Simulation summary

orthorhombic-I zirconium(IV) oxide (211) surface [Pbca] by r²SCAN => surface energy 1.21 J/m² [lab value: ZrO2 (monoclinic, P21/c): mean surface energy 3.4 J/m² (surface enthalpy, anhydrous surface, averaged over facets, calorimetry on nanoparticles)]
Ag2GaVO2(AsO4)2 [Pna21], temperature: 300 by Boltzmann equation in r2SCAN+rVV10 => mean width of the phonons, as a share of their frequency, in r2SCAN with dispersion forces at 300 K 5.2 %, share of the lattice thermal conductivity that is tunnelling between modes in r2SCAN with dispersion forces at 300 K 69 %